Computed values

formula, space group, case, functional, remark, result
an O vacancy with added H near the interface of HfO2/SiO2 on Si(001), -, "0.1 Å into the amorphous SiO2 from interface 1, the upper (001) face of Si against SiO2", TASK, one site in one model; a metastable level in HSE06; the same calculation in HSE06 missed its lab check, defect level (+1/0) above EV of silicon 0.77 eV; defect level (0/-1) above EV of silicon 0.46 eV
α-Al2O3, -, "Ca_Al defect, charge 0, spin 1/2, about C1 symmetry, nucleus: Al with 6 O at 1.84 to 2.00 Å, 1.87 Å from the atom with the most spin", DD-PBE0 on HSE06 geometries, the isotropic part lacks core polarization, a_iso(²⁷Al) -11.7 MHz; b(²⁷Al) = (A∥ − A_iso)/2 0.94 MHz
amorphous In-Zn oxide (In:Zn = 5:1), -, "In atom (bonded to 5 O and 1 H; to 5 O without the defect; 2.00 Å from the defect) at an O vacancy holding two H (charge 0; as two H on metals; the missing O was bonded to 3 In; nearest metals In at 2.0 Å, In at 2.3 Å, In at 2.5 Å, Zn at 2.9 Å and In at 3.4 Å)", r²SCAN, "such values missed their lab check, which had only other elements; a learned potential made the glass; the sign means little, as η is near 1", indium-115 quadrupolar coupling C_Q -43 MHz; ηQ 0.96
bixbyite In2O3, Ia-3, "S on O's site, charge +2, C1 symmetry, local vibrational mode: the only one, mainly a stretch of O-S", r²SCAN, "its lab check passed, but had no case like this", "Δω_harm (³²S → ³⁴S, defect S atom) -6.4 cm^-1; ¹⁶O → ¹⁸O isotope shift of the harmonic frequency for an O atom 1.68 Å from the defect S atom -28.3 cm^-1"
amorphous In-Ga-Zn oxide (In:Ga:Zn = 1:1:4), -, metal with the most spin at an O vacancy (charge +1), HSE06 on r2SCAN geometries, not checked against measurements; a learned potential made the glass; the isotropic part lacks core polarization; such forms are almost never the stable ones; most sites may ionize in a larger cell, "average isotropic hyperfine coupling of zinc-67 over 10 sites where that is Zn 302 MHz; minimum isotropic hyperfine coupling constant of ⁶⁷Zn over 10 sites where that is Zn 231 MHz; isotropic ⁶⁷Zn hyperfine coupling, highest of 10 sites where that is Zn 426 MHz; site-to-site 1σ variation in the isotropic hyperfine coupling of ⁶⁷Zn over the 10 sites where that is Zn 67 MHz"
β-Si3N4, P63/m, "Hf on Si's site next to interstitial O, net spin 1 μB at charge -1 and 0 μB at charge -2, in a metastable form at charge -2", DD-r2SCAN, "one charge is never the lowest (negative U); such barriers missed their lab check, and real ones can be far lower", "Eb,n (classical, CC diagram, q = -1 before capture) 0.81 eV; activation barrier for capture of an electron at charge -1, Marcus model 1.17 eV; Marcus barrier for hole capture in charge state -2 0.36 eV"
hexagonal TaN, "P-62m, hexagonal", Ni_i defect, r²SCAN, -, "q_Bader(Ni) -0.49 e; Ni site moment, m(Ni) 0 Bohr magnetons; trace of the relaxation volume tensor 13.1 Å³; shortest Ni-N interatomic distance 1.90 Å; shortest Ni-Ta interatomic distance 2.14 Å"
4H-SiC, -, "Al_Si–V_Si complex, Si(h) and Si(k) sites, total magnetization 3 μ_B (q = -2) and 2 μ_B (q = -3)", HSE, "the spin is unsure; the pair isn't bound at some charges; from an extrapolated curve; such barriers missed their lab check, and real ones can be far lower", "Eb,n (classical, CC diagram, q = -2 before capture) 0.00 eV"
the reactant complex of the gas-phase ligand exchange Zr(CH3)2Cl2 + Al(CH3)3 → Zr(CH3)3Cl + Al(CH3)2Cl, -, singlet, ωB97X-D3(BJ), -, Mayer bond order for the additional inter-reactant C-Al bond 0.79; overall charge on the first reactant's atoms by Hirshfeld (stockholder) partitioning -0.11 e
amorphous Ga-Zn mixed oxide with a molar Ga-to-Zn ratio of 1:1, -, "Zn atom (neighbours O at 1.95, 1.97, 2.00 and 2.04 Å; nearest metal Ga at 3.04 Å; 2.01 Å from the defect) at an O vacancy (charge +2; the missing O was bonded to 2 Ga and 1 Zn; nearest metals Ga at 1.6 Å, Ga at 2.0 Å, Zn at 2.0 Å, Zn at 3.0 Å and Zn at 3.4 Å)", HSE06 on r2SCAN geometries, such values missed their lab check; a learned potential made the glass; includes a lasting rearrangement of the glass, electric quadrupole interaction constant C_Q(⁶⁷Zn) -17.4 MHz; ηQ 0.26
Ga dangling bond (backed by three N) with added NH2 near the interface of Al2SiO5 on GaN(0001), -, "Al2SiO5/GaN interface 1, gallium-polar (0001) orientation of the GaN, 0.8 Å into the GaN", HSE, one site in one model; shallow levels aren't counted; a lower structure may be missing; the passivant also bonds to other atoms; its depth differs with its charge, "q(EF = E_VBM), GaN 2 e; stable charge state at the CBM of GaN 0.00 e"
"freestanding ZrO2 membrane with (101) faces and 6 cation layers, derived from the tetragonal P42/nmc polymorph", -, "indexed on a 3.6 × 3.6 × 5.2 Å cell, with 2 H2O taken up on each face, doped with 1 Ti for Zr per 45 Å² cell, dopants in the middle layers", LDA on r2SCAN+rVV10 geometries, not checked against measurements; sensitive to the arrangement of H, magnitude of the doping-induced change in the vacuum-level step 0.02 eV